Simulation summary

Compound, System, Functional, Remark, Shortest adsorbate-to-substrate Si–Ru bond distance [Å], Shortest adsorbate-to-substrate H–Ru bond distance [Å], Longest Si–H bond in the adsorbed species [Å], Longest Si-Si bond length in the adsorbate [Å]
SiH3SiHSiH3 adsorbed on Ru/Si-terminated CsCl-type RuSi(110) precovered with 6.2 CO per nm², 0.97 nm² cell, rev-vdW-DF2, an adsorbed state may be short-lived, 2.44, 1.82, 1.65, 2.37